compound	case	functional	remark	Hirshfeld magnetic moment of Cr [μ_B]	N↑ − N↓ [μ_B]
one chromium atom on free-standing graphene with a six-atom hole (one ring) whose 6 rim atoms are replaced by nitrogen	at the relaxed adatom position	r2SCAN+rVV10	the spin state depends on the k-mesh	3.88	3